amorphous SiO2 with 4.1 OH per nm², tetrakis(dimethylamido)hafnium adsorbed on a full inhibitor layer of butyl(dimethylamino)dimethylsilane (bound by SiMe2(nBu)(NMe2) + H* → SiC6H15* + C2H7N; 2.1 per nm²), less one molecule per cell,, 1.45 nm² cell, gas at 10 Pa
functional: transition-state theory on optB88-vdW//r2SCAN+rVV10
remark: not checked against measurements; one patch of a glass that a learned potential made; the slab has a lower form; with estimated vibrations
log10 θ<sub>mol</sub>,eq (fractional, non-reactive) at 250 °C: -2.2